First-principles data

| Crystal | Symmetry | Case | Functional | Remark | Result |
|---|---|---|---|---|---|
| electron-impact cracking of NiF₂ gas to NiF⁺ + F + 2e⁻ | - | - | B2GP-PLYP-D3(BJ)//ωB97X-D3(BJ) | not checked against measurements | thermodynamic threshold energy at 0 K 14.29 eV |
| beta-silicon nitride | No. 176 | Cᵢ, charge -2, on the N site with 3 Si at 1.73 to 1.74 Å, atom: N with 1 C at 1.50 Å and 3 Si at 1.76 to 2.05 Å, part of the defect | PBEsol ΔSCF on r²SCAN geometries | such values missed their lab check | N 1s core-level binding energy shift relative to the average over N sites in the perfect crystal -2.15 eV |
| gas-phase dissociative ionization e⁻ + TaCl5(NHMe2) → TaCl5⁺ + HNMe2 + 2 e⁻ | - | - | B2GP-PLYP-D3(BJ)//ωB97X-D3(BJ) | not checked against measurements | thermodynamic threshold energy at 0 K 11.67 eV |
| hydroxylated m-HfO₂(-111) surface (OH coverage: 2.3 nm⁻² terminal, 2.3 nm⁻² bridging) | - | band of the Hf-O stretch of OH bonded to Hf (mixed with the torsion of OH bonded to Hf; one mode per cell) at the reacting site before the step O-H* + SiMe3Cl → O-SiMe3* + HCl, computational cell 1.3 nm² in area | PBEsol | not checked against measurements; rough, from few k-points | in-plane IR intensity per cell (x + y) 26 km/mol |
| gaseous PHF2 | - | name: difluorophosphine | PBE0-D3(BJ)//ωB97X-D3(BJ) | not checked against measurements | AIE 10.19 eV |
| CrB-type vanadium monoboride | - | - | r²SCAN + Boltzmann transport | this method missed its lab check | electron mean free path λ along a at 295 K, from the ρλ product and the phonon-limited resistivity 13.7 nm; EMFP at 295 K, ∥ b (ρλ product / phonon-limited resistivity) 13.8 nm; electron mean free path λ along c at 295 K, from the ρλ product and the phonon-limited resistivity 13.4 nm; current-weighted electron mean free path along the a axis at 295 K 15.1 nm; λ_e along b (current-weighted, T = 295 K) 15.1 nm; λ_e along c (current-weighted, T = 295 K) 14.6 nm |
| α-quartz SiO2 | P3221 | Sb on Si's site, charge 0, spin 1/2, about C1 symmetry, nucleus: Si with 4 O at 1.61 to 1.62 Å, 3.34 Å from the atom with the most spin | PBEsol on HSE06 geometries | the isotropic part lacks core polarization | Si-29 contact hyperfine constant -17.0 MHz; ²⁹Si anisotropic HFCC A_aniso (A∥ = A_iso + 2A_aniso) -1.08 MHz |
| a shorted capacitor of tetragonal (P4mm) PbTiO3 (001) between TiN(001) electrodes | - | 16 cation planes thick, ending in TiO2 below and PbO above, rock-salt TiN strained to fit the film, abrupt single-domain model, polarized toward the top interface | TASK on r²SCAN+rVV10 geometries | not checked against measurements; the electrode is strained by up to 8.1%; sensitive to the k-mesh; carriers spilled into the film in r2SCAN+rVV10, so barriers and fields reflect a pinned band edge, not the interface | internal electric field along the film normal (positive along the polarization) -0.5 MV/cm |
| amorphous oxide with a metal composition of In:Ga:Zn = 3:1:2 | - | O atom (bonded to 2 In and 1 Zn; to 3 In and 1 Zn without the defect; 3.16 Å from the defect) at interstitial H (charge -1; as a hydroxyl; nearest metals Zn at 2.5 Å, Ga at 2.6 Å, Zn at 2.6 Å, Zn at 2.6 Å and In at 2.7 Å) | r2SCAN | such values missed their lab check; a learned potential made the glass; it may ionize in a larger cell; metals trap two of the electrons, and in HSE06 such forms are almost never as stable as charge +1; includes a lasting rearrangement of the glass | ¹⁷O quadrupole coupling C_Q (eQV_zz/h) 5.75 MHz; η (EFG) 0.16 |
| 5-layer stack of WSe2 in AbA CaC AcA BaB AbA stacking | - | stacking listed bottom to top, anions in uppercase | optB86b-vdW | not checked against measurements | vacuum-aligned VBM (upper-side vacuum) -5.009 eV; conduction band minimum relative to the top vacuum level -3.951 eV |
| rutile-type TiO₂ with 1 Hf substituted for Ti per 8 formula units | - | (110) film, -2% biaxial strain, space group C2/m, ideal rutile axes with a ≤ b | PBEsol | not checked against measurements; for one orientation of the dopants | lattice parameter a 4.617 angstrom; b-axis lattice constant 4.617 angstrom; c 2.917 angstrom; formula-unit volume 31.08 Å^3; max(abs(α − 90°), abs(β − 90°), abs(γ − 90°)) 1.3 degrees |
| amorphous oxide with a metal composition of In:Ga:Zn = 2:1:1 | - | O atom (of a hydroxyl; neighbours Zn at 2.05 Å (which has 4 O), In at 2.23 Å (6 O), In at 2.25 Å (6 O); H at 0.979 Å; 0.98 Å from the defect) at interstitial H (charge -1; as a hydroxyl; nearest metals In at 2.6 Å, Zn at 2.6 Å, In at 2.6 Å, In at 2.6 Å and Zn at 2.7 Å) | LAK ΔSCF on r²SCAN geometries | a learned potential made the glass; it may ionize in a larger cell; metals trap two of the electrons, and in HSE06 such forms are almost never as stable as charge +1; without the cell's charged background, about 0.2 eV higher per unit of positive charge | O 1s core-level binding energy shift relative to the O average in the defect-free film 1.67 eV |
| benzene adsorbed on Ru(0001), with a quarter layer of O in hcp hollows (2×2) | - | non-dissociative adsorption, θ = 0.99 nm⁻² | r²SCAN+rVV10 | - | shortest interfacial C-Ru bond, adsorbate C to substrate Ru 2.21 angstrom; largest change in d(C–C) from the free to the adsorbed molecule 0.049 angstrom |
| amorphous SiBCN (hydrogen content 8 at.%, cell composition Si₂₈B₂₄N₅₄C₈H₁₀) | - | reaction B-C + H2 → B-H + H-C of one molecule with one B-C bond, at one 1.72 Å bond picked for a low transition state, with the attacked B bonded to 1 N and 2 C, and the leaving C to 4 B at angles of 87°, 109° and 119° to the bond, at the transition state | r²SCAN+rVV10 | the glass is a bond-switching model; other bonds change too | imaginary frequency ν‡ with the rest of the glass network frozen 718 1/cm; separation between the B under attack and the departing C 2.13 angstrom; separation between the B under attack and the incoming molecule's attacking H 1.32 angstrom; H···H distance (attacking atom of the molecule to transferred atom) 0.95 angstrom; d(C_leaving–H_transferred) 1.71 angstrom |
| monoclinic (P21/c) Hf0.5Zr0.5O2 with Ti on 6.25% of the cation sites | - | clamped to the polar phase's (001) plane at +2% biaxial strain, in its own lowest orientation, one quasi-random Hf15Zr15Ti2O64 cell | r²SCAN+rVV10 | - | effective CN of Ti 5.5; average first-shell bond length of Ti 1.996 angstrom; effective CN of Hf 6.7; average first-shell bond length of Hf 2.124 angstrom; effective CN of Zr 6.7; average first-shell bond length of Zr 2.134 angstrom |
| Ru(CO)₄ adsorbed on Ru/Si-terminated CsCl-type RuSi(110) | - | - | detailed balance with unit sticking on RPBE//rev-vdW-DF2 | the same calculation in rev-vdW-DF2 missed its lab check on binding energies | common logarithm of the desorption rate coefficient k_des in s⁻¹ at 200 °C -0.9; common logarithm of the desorption rate coefficient k_des in s⁻¹ at 300 °C 2.4; common logarithm of the desorption rate coefficient k_des in s⁻¹ at 400 °C 4.6 |